Computed values

## Ir5Au (P4/mmm)
PET-OMat-S (machine-learned potential) results
ΔEf: 0.13 eV per atom

## SrLuAuSTe2 (Cmcm, orthorhombic)
DFT-PBEsol results
lowest ω_opt(Γ) (< 0 if imaginary): 17.68 cm^-1